DFT results

amorphous InGaZnO4 of low density (5.53 g/cm³), O atom (bonded to 3 Ga; 3.03 Å from the defect) at interstitial H (charge -1; as a hydroxyl; nearest metals Ga at 2.4 Å, Zn at 2.5 Å, Zn at 2.5 Å, Zn at 2.9 Å and Ga at 3.1 Å) by HSE06 on r²SCAN geometries (remark: such values missed their lab check; a learned potential made the glass; it may ionize in a larger cell; metals trap two of the electrons, and in HSE06 such forms are almost never as stable as charge +1; includes a lasting rearrangement of the glass) -> ¹⁷O C_Q 5.77 MHz